{"compound": "monoclinic Mg2CdHgZn2Te6", "space_group": "P2, monoclinic", "system": "-1.2% biaxial strain in the (001) plane", "method": "hybrid DFT (HSE06)", "remark": "without LO-TO splitting", "highest phonon wavenumber at q = 0 (without LO–TO splitting) [cm⁻¹]": 272}
{"compound": "1T-ZrS2", "space_group": "P-3m1", "method": "PET-OMAD-S+D3(BJ) (machine-learned potential)", "volume per atom [A^3/atom]": 20}
{"compound": "rhombohedral VPbO2", "space_group": "R-3m, rhombohedral", "method": "hybrid DFT (HSE06)", "net magnetization [μ_B/atom]": 0.5}
{"compound": "trigonal Cd2Zn2SSe3", "space_group": "P3m1, trigonal", "method": "Stillinger-Weber (force field)", "C44 [GPa]": 28.91, "isotropic Poisson ratio (VRH)": 0.276, "longitudinal wave velocity of the polycrystalline aggregate [km s⁻¹]": 4.529, "transverse wave speed cT in a polycrystalline solid [km s⁻¹]": 2.518, "Debye temperature derived from elastic moduli [K]": 287.6}
{"compound": "tetragonal Ta2AgCu5", "space_group": "P4/mmm, tetragonal", "method": "DFT (PBEsol)", "remark": "without LO-TO splitting", "highest phonon wavenumber at q = 0 (without LO–TO splitting) [cm⁻¹]": 239}
{"compound": "trigonal Ga2Al2P3As", "space_group": "P3m1, trigonal", "method": "PET-OMAD-S (machine-learned potential)", "remark": "without LO-TO splitting", "highest phonon wavenumber at q = 0 (without LO–TO splitting) [cm⁻¹]": 433}
{"compound": "cubic SrCaAuSb", "space_group": "F-43m, cubic", "method": "DFT (LDA)", "K0 [GPa]": 52}
{"compound": "orthorhombic Ti3V", "space_group": "Cmcm, orthorhombic", "method": "DFT (r2SCAN)", "remark": "doubtful", "electron-phonon coupling parameter": 1.003, "mean free path le of conduction electrons at 300 K [nm]": 1.202}
{"compound": "orthorhombic TiTaW6", "space_group": "Amm2, orthorhombic", "method": "SevenNet-0 (machine-learned potential)", "K0 [GPa]": 261}
{"compound": "trigonal CsSrTlI6", "space_group": "P312, trigonal", "method": "TASK", "remark": "doubtful", "hole conductivity effective mass (directional harmonic mean) [m_e]": 2.681}
{"compound": "tetragonal LaCo2PbSi", "space_group": "I4mm, tetragonal", "method": "PET-OMat-S (machine-learned potential)", "C44 [GPa]": 59.05, "isotropic Poisson ratio (VRH)": 0.298, "longitudinal wave velocity of the polycrystalline aggregate [km s⁻¹]": 3.881, "transverse wave speed cT in a polycrystalline solid [km s⁻¹]": 2.082, "Debye temperature derived from elastic moduli [K]": 258.5}
{"compound": "TaNi2Si2", "space_group": "I4/mmm", "method": "r2SCAN+SOC", "electronic DOS in a window of about ±0.2 eV centered on the Fermi energy [states/eV per atom]": 0.454}
{"compound": "tetragonal Sc2ZnIn", "space_group": "P4/mmm, tetragonal", "method": "SCAN+rVV10", "electronic DOS in a window of about ±0.4 eV centered on the Fermi energy [states/eV per atom]": 0.622}
{"compound": "orthorhombic Zr2NbTaN4", "space_group": "Pmm2, orthorhombic", "method": "PET-OMat-S (machine-learned potential)", "lowest Γ-point phonon frequency excluding acoustic modes (imaginary reported as negative) [cm⁻¹]": 121.3}
{"compound": "tetragonal W4GeSi7", "space_group": "P4mm, tetragonal", "method": "MACE-MPA-0 (machine-learned potential)", "remark": "without LO-TO splitting", "highest phonon wavenumber at q = 0 (without LO–TO splitting) [cm⁻¹]": 406}
{"compound": "AgCd2AlTe4", "space_group": "I-42m", "system": "-1.5% biaxial strain in the (001) plane", "method": "PET-OMAD-S (machine-learned potential)", "lowest Γ-point phonon frequency excluding acoustic modes (imaginary reported as negative) [cm⁻¹]": 38.19}
{"compound": "tetragonal Zr3FeRh2", "space_group": "P4/mmm, tetragonal", "method": "DFT (r2SCAN)", "net magnetization [μ_B/atom]": 0.2}
{"compound": "tetragonal Sc8Si5C", "space_group": "I-4, tetragonal", "method": "DFT (r2SCAN)", "electronic DOS in a window of about ±0.4 eV centered on the Fermi energy [states/eV per atom]": 0.416, "max. Γ phonon freq. (computed cell) [cm⁻¹]": 417.1}
{"compound": "rhombohedral CoNiGe4", "space_group": "R-3m, rhombohedral", "method": "AM05", "electronic DOS in a window of about ±0.2 eV centered on the Fermi energy [states/eV per atom]": 0.346}
{"compound": "tetragonal Rh2PdZn3", "space_group": "P4/mmm, tetragonal", "method": "PET-OMAD-S (machine-learned potential)", "lowest Γ-point phonon frequency excluding acoustic modes (imaginary reported as negative) [cm⁻¹]": 105.2}
{"compound": "α-Sb2Te3", "system": "-0.8% uniaxial strain along [1-100]", "method": "r2SCAN0+SOC", "computed minimum direct energy gap [eV]": 0.514}
{"compound": "cubic Sc2IrZn", "space_group": "Fm-3m, cubic", "method": "SCAN+rVV10", "electronic DOS in a window of about ±0.2 eV centered on the Fermi energy [states/eV per atom]": 0.490, "average vF [10⁵ m/s]": 5.659}
{"compound": "trigonal SnHgS2", "space_group": "P3m1, trigonal", "method": "SCAN+rVV10", "hole conductivity effective mass (directional harmonic mean) [m_e]": 0.535}
{"compound": "hexagonal BaHSBr", "space_group": "P6_3mc, hexagonal", "method": "WC", "volume per atom [A^3/atom]": 28}
{"compound": "SrCa2Zn2", "space_group": "Cmmm", "method": "DFT (PBEsol)", "lowest Γ-point phonon frequency excluding acoustic modes (imaginary reported as negative) [cm⁻¹]": 70.46}
{"compound": "monoclinic PdTe5", "space_group": "P2/m, monoclinic", "method": "DFT (r2SCAN)", "volume per atom [A^3/atom]": 30}
{"compound": "orthorhombic Cs2Ag2ZrS4", "space_group": "C222, orthorhombic", "method": "DFT (PBEsol)", "K0 [GPa]": 27}
{"compound": "hexagonal LaRhGe", "space_group": "P-6m2, hexagonal", "method": "optPBE-vdW", "formation energy per atom [eV per atom]": -0.9}
{"compound": "orthorhombic WAl", "space_group": "Pmma, orthorhombic", "method": "r2SCAN+D3(BJ)", "electronic DOS in a window of about ±0.2 eV centered on the Fermi energy [states/eV per atom]": 0.438, "average vF [10⁵ m/s]": 6.095}
{"compound": "tetragonal AgTl2AsTe2", "space_group": "I-4m2, tetragonal", "method": "DFT (r2SCAN)", "electronic DOS in a window of about ±0.2 eV centered on the Fermi energy [states/eV per atom]": 0.100}
{"compound": "FeGa2", "space_group": "Fm-3m", "method": "DFT (PBEsol)", "remark": "not the ground state; doubtful", "formation energy per atom [eV per atom]": 0.0}
{"compound": "cubic TaRhPb", "space_group": "F-43m, cubic", "method": "PBEsol+DMFT", "largest lasting magnetic moment of any d shell in the paramagnetic regime [μ_B]": 0.000, "maximum instantaneous local moment of a d shell [μ_B]": 1.210}